First-principles data

| Formula | Space group | Case | Functional | Result |
|---|---|---|---|---|
| Mn4B6O13 | I-43m | temperature: 300 | Boltzmann equation in r2SCAN+U | mean width of the phonons, as a share of their frequency, at 300 K by the Boltzmann equation in r2SCAN+U 1.00 % |
| ordered PbAs0.25P0.75 | R-3 | - | phonons at Γ and the response to a field (r2SCAN+rVV10) | static permittivity, as AMSET was given it 12.1; polar phonon's effective energy 25 meV |